Q: What does r2SCAN meta-GGA give for V5Mo7 (space group C2/m) (remark: metallic, and in good metals electrons carry most of the heat)?
A: The ratio of bulk modulus to shear modulus is 2.70, the longitudinal sound velocity vL is 6.40 km s⁻¹, the S-wave velocity VS is 3.19 km s⁻¹, the average sound speed v_avg is 3.58 km s⁻¹, the Debye characteristic temperature is 436 K and the κL,min is 1.2 W/m·K.

Task: estimate the r2SCAN+rVV10 result for K2ZrTe3 (space group P2_1/c).
Answer: cell volume per atom 35.6 Å³/atom

Q: What does r2SCAN meta-GGA give for lead fluoroberyllate (space group I4_1/amd)?
A: The 6s-projected electron count per Pb site in the occupied bands is 1.9, the VBM-referenced center of mass of the occupied Pb 6s partial DOS is -3.76 eV, the 6p-projected electron count per Pb site in the occupied bands is 0.6, the VBM-referenced center of mass of the occupied Pb 6p partial DOS is -3.44 eV, the 2p-projected electron count per F site in the occupied bands is 5.6 and the VBM-referenced center of mass of the occupied F 2p partial DOS is -2.55 eV.

Q: What does r2SCAN+rVV10 give for C9H6BrClO (space group P2_1/c)?
A: The minimum carbon–hydrogen bond distance d_min is 1.08 Å, the minimum carbon–oxygen bond distance d_min is 1.21 Å, the dNN(C–C) is 1.38 Å, the minimum carbon–chlorine bond distance d_min is 1.78 Å and the minimum carbon–bromine bond distance d_min is 1.97 Å.

Task: estimate the r2SCAN meta-GGA result for ordered CaIn0.5Al0.5 (space group P4/mmm).
Answer: reflectance dip wavelength 540 nm and reflectance at the dip 51 %

Q: What does r2SCAN+U give for nickel molybdate (space group Cmcm)?
A: The electron effective mass for density of states calculations is 13 m_0, the effective density of states at the conduction band edge at 300 K is 1.1e+21 per cm³, the CB1–CB2 separation within the CBM spin channel is 0.00 eV, the mh* is 2.9 m_0, the density-of-states mass md* for holes is 2.7 m_0 and the NV (300 K) is 1.1e+20 per cm³.

Q: What does r2SCAN meta-GGA give for Ba2Pt4ZnAs3 (space group P-4m2)?
A: The ε1 at 633 nm is 0.19 and the ε2 at 633 nm is 14.

Task: estimate the r2SCAN meta-GGA result for Mg2MnN2 (space group C2/m).
Answer: spacing between the uppermost valence band and the next one of like spin 0.84 eV